the gas-phase dissociative ionization e⁻ + InMe2(dmae) → InMe(dmae) + CH3⁺ + 2 e⁻, dmae: 2-dimethylaminoethoxo; r2SCAN-D4//ωB97X-D3(BJ) (remark: not checked against measurements); thermochemical threshold energy at 0 K: 12.61 eV
monoclinic hafnium(IV) oxide, fluorine dopant on an oxygen site next to a vacant oxygen site, most favourable atomic arrangement for each defect charge; hybrid DFT (HSE06) (remark: the pair may not be bound; not checked against measurements); relaxation volume (charge +3, Fermi level at the valence band top): 1.6 Å³; relaxation volume (charge +3, Fermi level at the conduction band bottom): 1.8 Å³; slope of the formation energy with tensile biaxial strain in the (001) plane (charge +3, Fermi level at the valence band top): 36 meV/%; slope of the formation energy with tensile strain under uniaxial stress along [100] (charge +3, Fermi level at the valence band top): 80 meV/%
cubic Al2Y [Fd-3m], r2SCAN-optimized geometry; r2SCAN + Boltzmann transport with a constant relaxation time (remark: this method missed its lab check on Hall coefficients for a constant mean free path); ordinary weak-field Hall coefficient at 295 K (negative if electron-like): 2.84 ×10⁻¹⁰ m³/C
a-In-Zn-O (cation ratio In:Zn = 5:1), In atom (neighbours O at 2.08, 2.16, 2.18, 2.19 and 2.33 Å; nearest metal Zn at 3.12 Å; 2.14 Å from the defect) at an O vacancy (charge +1; the missing O was bonded to 3 In; nearest metals In at 1.9 Å, In at 2.0 Å, In at 2.1 Å, In at 3.5 Å and In at 3.8 Å); HSE06 on r2SCAN geometries (remark: not checked against measurements; a learned potential made the glass; it may ionize in a larger cell; this method's Ga and In couplings were 30 to 70% too small in two measured radicals; the isotropic part lacks core polarization; this form is never the stable one in HSE06); isotropic ¹¹⁵In hyperfine coupling: 595 MHz; principal ¹¹⁵In hyperfine value (smallest in size): 577 MHz; principal ¹¹⁵In hyperfine value (middle in size): 578 MHz; principal ¹¹⁵In hyperfine value (largest in size): 631 MHz
aqueous species Cu(SO4)(OH)(H2O)3⁻, square pyramidal, doublet, ligand bound by 1 sulfuryl O; ligand, in any protonation state: sulfate; ωB97M-V/SMD//B3LYP-D4 with no outer waters; intrinsic atomic orbital charge on Cu: 1.41 e; intrinsic atomic orbital charge on the SO4 ligand: -1.69 e; mean intrinsic atomic orbital charge per water ligand: 0.02 e; intrinsic atomic orbital charge on the hydroxide ligand: -0.77 e; intrinsic atomic orbital charge on the most positive H: 0.435 e; spin population on Cu: 0.74
clean Pt(111), MoO2Cl2 adsorbed on a full inhibitor layer of butanethiol (bound by BuSH → C4H9S* + ½ H2; 5.4 per nm²), less one molecule per cell,, A = 1.67 nm² per cell; rev-vdW-DF2//r2SCAN+rVV10 (remark: not checked against measurements; it binds more strongly between the inhibitors; the adsorbed precursor is ionized, so this holds only at about one per cell); molecular adsorption energy (negative if bound): -0.95 eV
SiICH3* → SiCH3* + I* on the Si-terminated tetragonal WSi2(112) surface; rev-vdW-DF2 (remark: this method missed its lab check; the saddle is mainly another motion than the bond's breaking); activation barrier from the adsorbed reactant: 0.13 eV
electron-impact ion-pair formation from gas-phase CrO2F2 giving CrOF2⁺ and O⁻; PBE0-D3(BJ)//ωB97X-D3(BJ) (remark: not checked against measurements; the double hybrid and the other functionals disagree); thermochemical threshold energy at 0 K: 13.51 eV